PBEsol ΔSCF on r²SCAN+rVV10 geometries gives a surface O atom (bonded to 2 Si, and to La of the adsorbate; 1.7 Å below the adsorbate-free surface's top heavy atom) beside the adsorbed product of the step La-O-H* + HfCl4 → La-O-HfCl3* + HCl (earlier: LaCp3 binds at O-H and loses Cp as CpH, then H2O replaces the grafted group's Cp with OH, releasing CpH (twice)) on (101) face of alpha-cristobalite SiO<sub>2</sub> carrying 4.9 hydroxyls per square nanometre as single silanols (coverage 0.61 per nm²) (remark: its lab check passed, but had no case like this; the product may have lower forms) a core-level O 1s binding energy (from the vacuum level of the adsorbate-free surface, calibrated to one measured line) of 538.23 eV and a core-level O 1s binding-energy shift (relative to the substrate's own line) of 0.29 eV.